{"formula": "Ir", "sg": "Fm3̄m, No. 225", "case": "free-standing (111) slab, 3.11 nm thick,, 14 atomic layers, with 7.8 F atoms/nm² adsorbed in an ordered layer on the top face", "xc": "r2SCAN", "height of F above the film's highest atom [Å]": 1.93, "shortest distance from adsorbed F to Ir [Å]": 1.93}